First-principles data

CrAs2 (Cmc21) / r2SCAN / heat of formation: 0.00 eV per atom
Zr₂Rh (I4/mmm, #139) / r2SCAN / near-Fermi-level density of states (DOS, window half-width ≈ 0.2 eV): 0.738 states/eV per atom / average electron speed at the Fermi level: 3.637 10⁵ m/s
MoRuIrO6 (P-3m1), at 4 GPa / HSE06 / maximum atom-resolved spin moment: 1.808 Bohr magnetons
Au3AgBi2In2 (Fmmm) / PBEsol / near-Fermi-level density of states (DOS, window half-width ≈ 0.4 eV): 0.409 states/eV per atom / ΔE relative to the Pmmm configuration: -14.57 meV atom⁻¹
Fe₄CoCu₃B₄ (Amm2, #38) / r2SCAN / crystal density: 7.804 g/cm³ / average nearest-neighbor distance: 2.077 Å / unit-cell edge length a: 7.102 Å / length of lattice vector b: 4.275 Å / unit-cell parameter c: 7.234 Å / mean bond length between the Cu site and its 15 nearest neighbours: 2.511 Å
NbMo2S3Te2Se (Cm) / r2SCAN+D3(BJ) / mean atomic volume: 21.4 A^3/atom
Cs₂CdClI₃ (Immm, #71) / HSE06 / calculated band gap: 2.78 eV
Cu₂Al₅ (I4/mmm, #139), -1.5% biaxial strain in the (100) plane / r2SCAN / mean atomic volume: 14.3 A^3/atom